## Bi₂TaSbO₈ [Immm, orthorhombic]
PBE results
remark: doubtful: the gap is so narrow that the bands may be inverted
directional harmonic mean hole mass ⟨1/mh*⟩⁻¹: 1.518 m0